Simulation summary

[PW91] nickel monosilicide in Fm-3m: DOS near EF (about ±0.2 eV) = 0.587 states/eV per atom, mean carrier speed at the Fermi energy = 7.963 10⁵ m/s
[r²SCAN] Ni2GeSi in Pmc21, +3% uniaxial strain along [100]: DOS near EF (about ±0.2 eV) = 0.256 states/eV per atom, E_strain = 3.563 meV per atom, uniaxial stress (tension positive) = 3.121 GPa
[GGA-PBEsol] BaSrIrO4 in I4mm: DOS near EF (about ±0.2 eV) = 0.564 states/eV per atom, spin polarization near EF = -5.16 %
[GGA-PBEsol] HfTi2NiSi4 in Pm, (100) biaxial strain, ε = -0.75%: DOS near EF (about ±0.2 eV) = 0.577 states/eV per atom, E_strain = 1.356 meV per atom, mean in-plane normal stress in the tension-positive convention = -1.790 GPa
[GGA-PBE] TiW in Cmmm, (010) biaxial strain, ε = +3%: DOS near EF (about ±0.2 eV) = 1.534 states/eV per atom, mean carrier speed at the Fermi energy = 3.710 10⁵ m/s, E_strain = 22.80 meV per atom, mean in-plane normal stress in the tension-positive convention = 7.185 GPa
[PBE+D3(BJ)] MgCu2 in I4/mmm: DOS near EF (about ±0.2 eV) = 0.301 states/eV per atom, mean carrier speed at the Fermi energy = 10.73 10⁵ m/s
[GGA-PBEsol] Fe2PtNi in Pmm2, biaxially strained by -1.5% in the (010) plane, cell otherwise fixed: DOS near EF (about ±0.2 eV) = 0.868 states/eV per atom, mean carrier speed at the Fermi energy = 3.037 10⁵ m/s, spin polarization near EF = -39.79 %, maximum local spin moment = 2.606 μ_B, E_strain = 9.912 meV per atom, mean in-plane normal stress in the tension-positive convention = -8.635 GPa
[optB88-vdW] NaCu2 in Fd-3m: DOS near EF (about ±0.2 eV) = 0.275 states/eV per atom, Voigt–Reuss–Hill shear modulus = 36.93 GPa, modulus of elasticity (Hill average) = 93.76 GPa, C11 = 107.8 GPa, C12 = 47.80 GPa, C44 = 42.42 GPa
[GGA-PBEsol] Co3PdSi4 in R3, at 8 GPa: DOS near EF (about ±0.2 eV) = 0.409 states/eV per atom
[PW91] Sn3Ge5 in P3m1, +1.5% uniaxial strain along [11-20]: DOS near EF (about ±0.2 eV) = 0.118 states/eV per atom
[GGA-PBEsol] V2STe2 in P-6m2, shear strain of +3.6% between the [1-100] and [11-20] directions (remark: doubtful: the average over energy may be far from the value at the Fermi level itself, and can even change the other way): DOS near EF (about ±0.2 eV) = 0.486 states/eV per atom
[GGA-PBE] gray antimony (Sb), (0001) biaxial strain, ε = +1% (remark: doubtful): DOS near EF (about ±0.2 eV) = 0.084 states/eV per atom